Simulation summary

V₆Ru₇ (space group No. 166), +1.5% uniaxial strain along [0001]; PET-OMat-S (machine-learned potential); strain energy: 1.753 meV per atom; uniaxial stress (+ tensile, − compressive): 2.950 GPa
Sr₂SnO₄ (space group No. 14), +0.8% uniaxial strain along [010]; r²SCAN; strain energy: 0.370 meV per atom; uniaxial stress (+ tensile, − compressive): 1.029 GPa
Ag₈Li (space group No. 164), -2.25% uniaxial strain along [0001]; r²SCAN (remark: doubtful); strain energy: 3.463 meV per atom
Zr₆In₂N (space group No. 123), +1% uniaxial strain along [110]; PET-OMat-S (machine-learned potential); strain energy: 0.776 meV per atom; uniaxial stress (+ tensile, − compressive): 1.173 GPa
Ge₃Sn₂SeTe₄ (space group No. 44), +1% biaxial strain in the (001) plane; SOGGA; strain energy: 1.771 meV per atom; mean in-plane stress (negative in compression): 1.104 GPa
YAgSe₂ (space group No. 12), +3% biaxial strain in the (100) plane, other dimensions held; PET-MAD-S 1.6 (machine-learned potential); strain energy: 15.14 meV per atom; mean in-plane stress (negative in compression): 2.939 GPa
YRuPO (space group No. 129), -1% biaxial strain in the (001) plane; SevenNet-0 (machine-learned potential); strain energy: 3.020 meV per atom; mean in-plane stress (negative in compression): -3.088 GPa
V3Co (space group Pm-3n), +2% uniaxial strain along [110]; PBEsol; strain energy: 4.152 meV per atom; uniaxial stress (+ tensile, − compressive): 5.467 GPa
In₃Al₃Se₂Te₄ (space group No. 8), -1% biaxial strain in the (001) plane; r²SCAN+D3(BJ); strain energy: 1.181 meV per atom; mean in-plane stress (negative in compression): -0.583 GPa
WTi₂Mo₂C₅ (space group No. 160), -1.2% biaxial strain in the (0001) plane; PET-OMat-S (machine-learned potential); strain energy: 4.482 meV per atom; mean in-plane stress (negative in compression): -5.794 GPa
In₆WO₁₂ (space group No. 148), +3.6% uniaxial strain along [0001], other dimensions held; r²SCAN; strain energy: 12.30 meV per atom; uniaxial stress (+ tensile, − compressive): 8.810 GPa
Hg₃TeSe₂ (space group No. 36), -3% uniaxial strain along [001]; GAM; strain energy: 4.901 meV per atom; uniaxial stress (+ tensile, − compressive): -1.400 GPa